DFT results

[rev-vdW-DF2] NH(CH3)2 adsorbed on clean Re(0001), adsorbed without dissociation, 0.95/nm²: shortest bond length between an N atom of the adsorbate and an Re atom of the surface = 2.31 angstrom